First-principles data

According to r²SCAN, an In atom (bonded to 5 O; to 6 O without the defect; 2.42 Å from the defect) at an O vacancy (charge 0; the missing O was bonded to 3 In; nearest metals In at 1.9 Å, In at 2.1 Å, In at 2.4 Å, Ga at 3.3 Å and Ga at 3.6 Å) in low-density amorphous structure of InGaZnO4 at 4.75 grams per cubic centimetre (remark: such values missed their lab check, which had only other elements; a learned potential made the glass) has a quadrupole coupling C_Q of ¹¹⁵In of 202 MHz and a field-gradient asymmetry η of 0.68.